{"formula": "ZrO₂ (zirconia)", "sg": "No. 29", "case": "(100) facet, 7.9 Å thick film", "xc": "PW91", "electron affinity [eV]": 3.71, "observed": "ZrO2 (phase not stated): electron affinity = 2.5 eV"}
{"formula": "Ge1 Si1(100) slab", "sg": "No. 45", "case": "H-capped slab of thickness 6.8 Å", "xc": "PBEsol", "electron affinity [eV]": 3.71}
{"formula": "Ge1 N4 Sn2(010) slab", "sg": "No. 11", "case": "6.6 Å thick film", "xc": "r²SCAN", "electron affinity [eV]": 5.37}
{"formula": "Cs2BrI", "sg": "P4/mmm", "case": "(110) surface, 15.5 Å film", "xc": "r²SCAN", "electron affinity [eV]": 0.97}
{"formula": "Bi1 Sb1 Se2 Te1", "sg": "No. 166", "case": "2D sheet, 1 ML", "xc": "TPSS", "electron affinity [eV]": 4.67}
{"formula": "Ge1 O4 Si1(010) slab", "sg": "No. 18", "case": "7.0 Å thick film", "xc": "PBEsol", "electron affinity [eV]": 4.50}
{"formula": "Mo1 S6 W2", "sg": "No. 8", "case": "2D sheet, 2 layers thick", "xc": "AM05", "remark": "doubtful", "electron affinity [eV]": 4.24}
{"formula": "Ge2 Sn1(101̄1) slab", "sg": "No. 164", "case": "H-capped slab of thickness 10.3 Å", "xc": "PBEsol", "electron affinity [eV]": 4.33}
{"formula": "Al1 B1 P2", "case": "2D sheet", "xc": "PBE", "electron affinity [eV]": 3.51}
{"formula": "GaSe (gallium selenide)", "case": "neutral point defect V_Se in a sheet, calculated in a cell of 36 atoms", "xc": "PBEsol+D3", "electron affinity [eV]": 4.51}
{"formula": "Cl6 Fe1 Sc1", "sg": "No. 146", "case": "2D sheet, 1 ML", "xc": "LDA", "electron affinity [eV]": 6.77}
{"formula": "Pd1 Pt1 S2 Se2", "sg": "No. 7", "case": "2D sheet, 2 layers thick", "xc": "rev-vdW-DF2", "electron affinity [eV]": 4.34}
{"formula": "Se1 Te1 W1", "case": "neutral point defect V_Se in a sheet, calculated in a cell of 36 atoms", "xc": "PBE", "remark": "doubtful", "electron affinity [eV]": 4.12}
{"formula": "InGaZnO₄ (IGZO)", "sg": "No. 160", "case": "(112̄0) facet, 8.4 Å thick film", "xc": "PBE", "electron affinity [eV]": 4.80}
{"formula": "Ga3 In1 Se4", "sg": "No. 8", "case": "2D sheet, 1 ML", "xc": "PBE+D3(BJ)", "remark": "doubtful", "electron affinity [eV]": 4.11}
{"formula": "LaYO3", "sg": "P3m1", "case": "(11-20) surface, 3.8 Å film", "xc": "HSE06@PBE", "electron affinity [eV]": 1.23}
{"formula": "moganite (silica)", "case": "(001) facet, 10.3 Å thick film", "xc": "PBEsol", "electron affinity [eV]": 4.80, "observed": "SiO2 (amorphous): electron affinity = 0.9 eV (300 K, approximate)"}
{"formula": "Ca1 Ge1 Si1(112̄0) slab", "sg": "No. 160", "case": "9.8 Å thick film", "xc": "r²SCAN", "electron affinity [eV]": 3.15}
{"formula": "Pt1 Se4 Sn1", "sg": "No. 12", "case": "2D sheet, 1 ML", "xc": "LDA", "electron affinity [eV]": 4.92}
{"formula": "Cs₂SiF₆ (cesium hexafluorosilicate)", "sg": "No. 225", "case": "(110) facet, 9.4 Å thick film", "xc": "PBEsol", "electron affinity [eV]": 1.32}
{"formula": "MgGeP₂ (magnesium germanium phosphide)", "sg": "No. 122", "case": "(110) facet, 6.1 Å thick film", "xc": "HSE06@PBE", "electron affinity [eV]": 4.46}
{"formula": "Al1 B1 N2(112̄0) slab", "sg": "No. 156", "case": "8.6 Å thick film", "xc": "PBEsol", "electron affinity [eV]": 2.46}
{"formula": "CdMnBr2Cl2", "case": "sheet", "xc": "rSCAN", "electron affinity [eV]": 3.87}
{"formula": "CuPt-ordered GaAlAs2", "sg": "R3m", "case": "(11-20) surface, 16.0 Å film", "xc": "r²SCAN", "electron affinity [eV]": 4.17}
{"formula": "GeSi5", "sg": "Imm2", "case": "(010) surface, 11.6 Å film, hydrogen-capped", "xc": "PBEsol", "electron affinity [eV]": 3.72}
{"formula": "Mo1 S1 Se1", "sg": "No. 8", "case": "2D sheet, 1 ML", "xc": "LDA", "remark": "doubtful", "electron affinity [eV]": 4.03}
{"formula": "Ge1 Sn1 Te2(010) slab", "sg": "No. 8", "case": "6.4 Å thick film", "xc": "r²SCAN", "electron affinity [eV]": 4.16}
{"formula": "chalcopyrite ZnSiP2", "sg": "I-42d", "case": "(110) surface, 5.7 Å film", "xc": "PW91", "electron affinity [eV]": 5.18}
{"formula": "InGaS2", "sg": "P3m1", "case": "sheet, 1 layer", "xc": "PBE+D3(BJ)", "remark": "doubtful", "electron affinity [eV]": 4.54}
{"formula": "Al2 As5 Ga1 In2(112̄0) slab", "sg": "No. 160", "case": "4.1 Å thick film", "xc": "r²SCAN", "electron affinity [eV]": 3.57}
{"formula": "wurtzite aluminum nitride(101̄0) slab", "case": "10.7 Å thick film", "xc": "PBE", "electron affinity [eV]": 2.87, "observed": "AlN (P63mc): electron affinity = 1.9 eV"}
{"formula": "C2 K2 Pt1", "case": "(112̄0)-oriented film, thickness: approx. 10 Å, indexing: ordered cell, substitution: Na for outermost K", "xc": "HSE06@PBE", "electron affinity [eV]": 2.69}